Calculated properties

When an isolated sheet of monoclinic ordered Sn0.5Ge0.5Se2 in P21/m (1 ML) is calculated with LDA, the electron affinity χ is 5.6 eV.

We ran HSE06 on the (010) surface of HgZnSSe in Pm (18.1 Å film) and found that its electron affinity χ is 4.4 eV.

We ran PBEsol on the (110) surface of Cs2RbFeF6 in Fm-3m (6.5 Å film) and found that its electron affinity χ is 3.4 eV.

When monoclinic Sn5HgSe6(010) surface in C2/m (12.5 Å thick film) is calculated with HSEsol (remark: doubtful: this k-mesh is coarse for a metal), the electron affinity χ is 3.9 eV.

We ran HSE06 on the (11-20) surface of trigonal barium zinc oxysulfide (BaZnOS) in P3m1 (6.0 Å thick film) and found that its electron affinity χ is 1.6 eV.

When trigonal YAgSe2(11-20) surface in P-3m1 (16.1 Å thick film) is calculated with HSE06, the electron affinity χ is 3.5 eV.

When tetragonal ordered Cd0.2Zn0.8O(100) surface in I-4 (14.7 Å thick film) is calculated with optPBE-vdW, the electron affinity χ is 5.4 eV.

When a neutral H vacancy defect in a sheet of VSe2H (supercell size: 48 atoms) is calculated with HSE06, the electron affinity χ is 4.6 eV.

We ran r2SCAN+rVV10+SOC on an isolated sheet of monoclinic Mo3S2SeTe3 in Cm (2 layers thick) (remark: doubtful) and found that its electron affinity χ is 4.8 eV.

We ran LDA on an isolated sheet of monoclinic scandium oxyiodide (ScOI) in C2/m (1 ML) and found that its electron affinity χ is 4.1 eV.

We ran r2SCAN+D3(BJ)-ATM on an isolated sheet of monoclinic Pt3Se4Te2 in Cm (2 layers thick) (remark: doubtful) and found that its electron affinity χ is 4.1 eV.

We ran HSE06 on the (001) surface of RbSrCl3 in Pnma (11.4 Å film) and found that its electron affinity χ is 1.8 eV.

We ran WC on orthorhombic RbLiO(010) surface in Pnma (8.7 Å thick film) and found that its electron affinity χ is 0.6 eV.

When rock-salt strontium sulfide(001) surface in Fm-3m (17.9 Å thick film) is calculated with LDA, the electron affinity χ is 2.5 eV.

When an isolated sheet of rhombohedral Sb2STe2 in R-3m (1 ML) is calculated with rVV10, the electron affinity χ is 4.5 eV.

We ran rVV10 on an isolated sheet of monoclinic Mo4S5Se2Te in Pm (1 ML) (remark: doubtful) and found that its electron affinity χ is 4.0 eV.

We ran HLE16 on rhombohedral Sr2YSbO6(11-20) surface in R-3 (11.7 Å thick film) and found that its electron affinity χ is 4.1 eV.

We ran r2SCAN-L on tetragonal Cs2HgF4(001) surface in I4/mmm (14.2 Å thick film) and found that its electron affinity χ is 2.4 eV.

We ran HISS on a thin (001)-oriented layer of cesium borohydride (CsBH4) (≈14-Å-thick layer with the outermost H substituted by Cl, indices in the ordered crystal's lattice basis) and found that its electron affinity χ is 2.8 eV.

We ran HSE06+D3 on a sheet of AsSe2 in C2/m (2 layers) and found that its electron affinity χ is 4.0 eV.

We ran MS0 on orthorhombic CsYHgSe3(110) surface in Cmcm (12.2 Å thick film) and found that its electron affinity χ is 2.9 eV.

We ran r²SCAN on a Br dopant on an I site in a sheet of AcPtI (12.5% Br doping) and found that its electron affinity χ is 3.9 eV.

When tetragonal NaLiTe(100) surface in P4/nmm (9.0 Å thick film) is calculated with r2SCAN+rVV10, the electron affinity χ is 2.2 eV.

We ran HSE06 on monoclinic ordered HgS0.6Se0.4(100) surface in C2 (18.9 Å thick film) and found that its electron affinity χ is 5.1 eV.